First-principles data

rhombohedral Ga1 Ir1 Sr2 (R3m) by G0W0 from r2SCAN → τ_e at 2 eV (G₀W₀) 2.8 fs, electron λ_inel (2 eV, G₀W₀) 1.1 nm, electron λ_inel (5 eV, G₀W₀) 0.4 nm, τ_h at 2 eV (G₀W₀) 7.5 fs, G0W0 hole inelastic mean free path at 2 eV 1.13 nm
A15 Mo3Os by G0W0 from r2SCAN → τ_e at 2 eV (G₀W₀) 6.9 fs, electron λ_inel (2 eV, G₀W₀) 2.9 nm, electron λ_inel (5 eV, G₀W₀) 1.1 nm, τ_h at 2 eV (G₀W₀) 10.2 fs, G0W0 hole inelastic mean free path at 2 eV 2.7 nm
trigonal Al2 Cu4 Li3 (P-3m1) by G0W0 from r2SCAN → τ_e at 2 eV (G₀W₀) 9.5 fs, electron λ_inel (2 eV, G₀W₀) 10.0 nm, electron λ_inel (5 eV, G₀W₀) 2.28 nm, τ_h at 2 eV (G₀W₀) 10.1 fs, G0W0 hole inelastic mean free path at 2 eV 4.0 nm
orthorhombic C2 Hf3 N1 (Immm), start: r²SCAN by G0W0 from r2SCAN → τ_e at 2 eV (G₀W₀) 10.8 fs, electron λ_inel (2 eV, G₀W₀) 10.0 nm, τ_h at 2 eV (G₀W₀) 19.5 fs, G0W0 hole inelastic mean free path at 2 eV 11.1 nm, electron λ_inel (5 eV, G₀W₀) 1.6 nm
hexagonal Li2 Pd1 (P6/mmm) by G0W0 from r2SCAN → τ_e at 2 eV (G₀W₀) 4.6 fs, electron λ_inel (2 eV, G₀W₀) 4.1 nm, electron λ_inel (5 eV, G₀W₀) 1.2 nm, τ_h at 2 eV (G₀W₀) 10.6 fs, G0W0 hole inelastic mean free path at 2 eV 3.4 nm
orthorhombic Ge1 Li3 Mg1 (Cmcm) by G0W0 from r2SCAN → τ_e at 2 eV (G₀W₀) 8.9 fs, electron λ_inel (2 eV, G₀W₀) 4.6 nm, electron λ_inel (5 eV, G₀W₀) 1.7 nm, τ_h at 2 eV (G₀W₀) 3.5 fs, G0W0 hole inelastic mean free path at 2 eV 1.8 nm
orthorhombic Bi2 Si2 Y5 (Cmce) by G0W0 from r2SCAN → τ_e at 2 eV (G₀W₀) 4.5 fs, electron λ_inel (2 eV, G₀W₀) 1.3 nm, electron λ_inel (5 eV, G₀W₀) 0.3 nm, τ_h at 2 eV (G₀W₀) 7.6 fs, G0W0 hole inelastic mean free path at 2 eV 1.3 nm
tetragonal Ni3 Pt4 Ta1 (I4/mmm) by G0W0 from r2SCAN → τ_e at 2 eV (G₀W₀) 7.5 fs, electron λ_inel (2 eV, G₀W₀) 1.9 nm, electron λ_inel (5 eV, G₀W₀) 1.3 nm, τ_h at 2 eV (G₀W₀) 1.9 fs, G0W0 hole inelastic mean free path at 2 eV 0.4 nm
Heusler Ni2ZrAl by G0W0 from r2SCAN → τ_e at 2 eV (G₀W₀) 7.4 fs, electron λ_inel (2 eV, G₀W₀) 3.09 nm, electron λ_inel (5 eV, G₀W₀) 1.3 nm, τ_h at 2 eV (G₀W₀) 3.4 fs, G0W0 hole inelastic mean free path at 2 eV 0.5 nm
SrNiSn (Pnma), start: r²SCAN by G0W0 from r2SCAN → τ_e at 2 eV (G₀W₀) 8.4 fs, electron λ_inel (2 eV, G₀W₀) 2.2 nm, τ_h at 2 eV (G₀W₀) 2.2 fs, G0W0 hole inelastic mean free path at 2 eV 0.2 nm, electron λ_inel (5 eV, G₀W₀) 0.78 nm
tetragonal Ag4 Au4 Sn1 (I4/mmm) by G0W0 from r2SCAN → τ_e at 2 eV (G₀W₀) 15.8 fs, electron λ_inel (2 eV, G₀W₀) 18.5 nm, electron λ_inel (5 eV, G₀W₀) 3.3 nm, τ_h at 2 eV (G₀W₀) 16.1 fs, G0W0 hole inelastic mean free path at 2 eV 14.3 nm
tetragonal Ac1 Pt2 Zn4 (P4_2/mnm) by G0W0 from r2SCAN → τ_e at 2 eV (G₀W₀) 7.2 fs, electron λ_inel (2 eV, G₀W₀) 3.4 nm, electron λ_inel (5 eV, G₀W₀) 1.1 nm, τ_h at 2 eV (G₀W₀) 8.6 fs, G0W0 hole inelastic mean free path at 2 eV 4.5 nm